formula  space group  case  method  thermoelectric power (TEP) at 600 K with doping of 1e+18 per cubic centimetre [μV/K]  thermoelectric power (TEP) at 600 K with doping of 1e+19 per cubic centimetre [μV/K]  thermoelectric power (TEP) at 600 K with doping of 1e+20 per cubic centimetre [μV/K]  thermoelectric power (TEP) at 600 K with doping of 1e+21 per cubic centimetre [μV/K]
YLa3O6  Ia-3, cubic  valence-band holes  r2SCAN + SOC  680  482  289  120